At the HSE06 level, triclinic C6Nb3Ru4Ta (space group P1) shows a DOS near E_F (about ±0.4 eV) of 0.277 states/eV per atom and a ΔE_mix vs. C2/m Ru2Ta2C3 and C2/m Ru2Nb2C3 of -0.433 meV per atom.
At the PBEsol level, the (110) tetragonal AuPt3Zn2 surface (space group P4/mmm) (d_slab = 4.0 Å) shows a work function φ of 5.24 eV.
At the r2SCAN level, the (100) tetragonal CoCuPt2 surface (space group I4/mmm) (d_slab = 3.8 Å) shows a work function φ of 5.21 eV.
At the PBEsol level, MgNb2Ir3 (space group P4/mmm) shows an atomic volume of 15.4 Å3/atom.